Computed values

Ti₂Be₂AlGe (P6̄m2, no. 187); r²SCAN; ΔE_f: -0.38 eV per atom